compound; method; remark; minimum energy thermochemically required for the reaction at 0 K [eV]
gas-phase dissociative ionization e⁻ + BH2(OiPr) → BH2⁺ + OiPr + 2 e⁻; CCSD(T)//ωB97X-D3(BJ); not checked against measurements; 14.32